Compound	Case	Method	Remark	Mean length of the bonds involved in the stretch [Å]
α-cristobalite SiO2(101) with 4.9 single silanols per nm²	band of the Si-O stretch of O bonded to Hf and Si (mixed with the Hf-O stretch of O bonded to Hf and Si; one mode per cell) at the reacting site after the step O-HfCl3* + H2O2 → O-HfCl2(OOH)* + HCl (earlier: HfCl4 binds at O-H and loses Cl as HCl), 1.6 nm² cell	PBEsol	the product may have lower forms	1.629